At the PBE+D3(BJ) level, trigonal Nb2W2Se5Te3 [P3m1] (remark: doubtful) shows a near-Fermi-level density of states (DOS, window half-width ≈ 0.4 eV) of 0.435 states/eV per atom.

At the PET-OMAD-S (machine-learned potential) level, a neutral vacancy on the Mo sublattice (site 2 of 2) in hexagonal TiMo3S8 [P-6m2] (36-atom cell, chemical potentials of the pure elements) (remark: doubtful: it includes the strain energy of another functional's geometry) shows a formation energy E_f of 6.46 eV.